First-principles data

| Formula | Symmetry | System | Functional | Ideal tensile strength along c [GPa] | Tensile strain at the peak stress [%] |
|---|---|---|---|---|---|
| ditungsten boride | I41/amd | along: 0 0 1 | r²SCAN | 22.7 | 8 |
| tantalum nitride | P-6 | along: 0 0 1 | r²SCAN | 101.3 | 32 |
| NiMnAl2O6 | R3 | along: 0 0 1 | r2SCAN+U | 49.9 | 18 |
| NiAl2GeO6 | R3 | along: 0 0 1 | r2SCAN+U | 38.1 | 14 |
| Hf11N12 | R-3m | along: 0 0 1 | r²SCAN | 61.7 | 20 |
| TaIr2 | I41/amd | along: 0 0 1 | r²SCAN | 33.5 | 12 |